Computed values

crystal & space group & functional & result \\
\hline
Sc$_2$O & P-3m1, No. 164 & HSE06 & cell volume per atom 16 Å^3/atom \\
Sr$_6$SeTe$_3$S$_2$ & C2, No. 5 & PBEsol & crystallographic density D$_x$ 4.579 g/cc; average nearest-neighbor distance ⟨d$_{NN}$⟩ 3.077 Å; unit-cell parameter a 7.769 Å; lattice constant b 13.46 Å; length of lattice vector c 7.763 Å; lattice angle β of the conventional cell 110.1 degrees \\